Calculated properties

- monoclinic SrCuBiS3(010) surface (P2_1/m), 7.9 Å film: DFT (PBEsol) conduction band minimum below the vacuum level 3.44 eV
- YScAgCu, (110)-oriented film, about 10 Å thick, with La for the outermost Y: HSE06 hybrid DFT work function 3.04 eV
- trigonal LaH6P3O12 (P3), silicon replacing phosphorus (Si_{P}), 1 in 9: HSE06 hybrid DFT calculated largest Eg near the Fermi energy 5.121 eV, calculated HOMO-LUMO energy gap ΔEHL 2.087 eV, net spin magnetization integrated over the cell 1 μ_B, maximum spin magnetic moment on a single atom 0.443 μ_B
- monoclinic In8P5As3 (Cm): evGW@r²SCAN calculated largest Eg near the Fermi energy 0.767 eV, calculated HOMO-LUMO energy gap ΔEHL 0.767 eV